Calculated properties

tetragonal Bi3Br4O4Sb (space group I4mm) was studied in PBE+D3(BJ), where its static permittivity equals 55.3.
Within GGA-PBEsol, trigonal Na3OS2 (space group P3) is found to have a static permittivity of 7.5.
orthorhombic Na4O8SSe (space group F222) was studied in GGA-PBE, where its static permittivity equals 6.6.
rhombohedral GeN4Si2 (space group R3m) was studied in DFT-LDA, where its static permittivity equals 13.0.